First-principles data

When GaNb2O16ScTi4 (space group P2, #3) is calculated with Meep, on r²SCAN with the gap of HSE06, the polarization extinction ratio (PER) of the wire grid at 193 nm is 31.1 dB and the pass-axis transmittance of the wire grid at 193 nm is 26 %.

When Ba4FeO12Sb2Sr (space group Aea2, #41) is calculated with r²SCAN+U, the largest atom-resolved magnetic moment is 3.15 μB, the magnetisation μ0M is 0.00 T and the FM stabilisation energy against the most favourable competing order is -1 meV per magnetic atom.

We ran DFT (r2SCAN) on CrMnSiV2 (space group R3m, #160) and found that its elastic shear modulus is 112 GPa and its elastic modulus is 262 GPa.

We ran DFT (r2SCAN) on O11Sc2Si4 (space group C2, #5) and found that its elastic shear modulus is 65 GPa and its elastic modulus is 164 GPa.

We ran r²SCAN+rVV10 on AsCsK2 (space group Fm-3m, #225) and found that its ΔHf is -0.48 eV per atom.

We ran r²SCAN+U on BaO6TiV2 (space group Cmc21, #36) and found that its ΔHf is -2.91 eV per atom.

We ran r²SCAN+rVV10 on P4Se3 (space group Pnma, #62) and found that its density ρ is 3.04 g/cm3, its formation energy with respect to competing phases is 41 meV per atom and its cohesive energy per atom is 3.21 eV per atom.

We ran DFT (r2SCAN) on a (010)-oriented surface of HfOTi (space group Cmmm, #65) and found that its vacuum work function is 3.66 eV.

When BeCo2O4 (space group Pnma, #62) is calculated with r²SCAN+U+rVV10, the incompressibility is 258 GPa.

When ClGaSe (space group P-3m1, #164) is calculated with the Wannier-Mott model (on r²SCAN's masses and permittivity), the excitonic binding energy EB from the Mott–Wannier model is 0.099 eV and the Wannier exciton Bohr radius aX is 15.8 Å.

When B4Pr (space group P4/mbm, #127) is calculated with DFT (r2SCAN), the electron–phonon coupling constant times mean square phonon energy in r2SCAN is 622 meV² and the α²F-weighted log-average phonon energy from r2SCAN is 38.8 meV.

When TiNiZn2 (space group Fm-3m) is calculated with DFT (r2SCAN), the incompressibility is 147 GPa.

When Ba4CuGaN4 (space group Cmmm, #65) is calculated with DFT (r2SCAN), the principal component of the electric field gradient at the gallium nucleus is -26.58 10²¹ V/m², the ηQ(Ga) is 0.01, the ⁶⁹Ga NQR frequency is 54.95 MHz and the CQ(⁶⁹Ga) is 109.89 MHz.

We ran DFT (r2SCAN) on B2Cu5Pd5 (space group F-43m, #216) and found that its hyperbolic bandwidth is 0.00 eV, its C* (CIE L*C*h) is 4, its CIELAB lightness is 81, its a* value is 2, its b* is 3 and its minimum principal-axis plasma energy ħω_p,min is 3.15 eV.

When AlCo2Ge2 (space group P3m1, #156) is calculated with r²SCAN+rVV10, the Δω = ω(compressed) − ω0 of the highest Raman-active mode at 1% linear compression is 20.9 cm-1.

We ran DFT (r2SCAN) on BiF6NaTl2 (space group C2/c, #15) and found that its incompressibility is 31 GPa.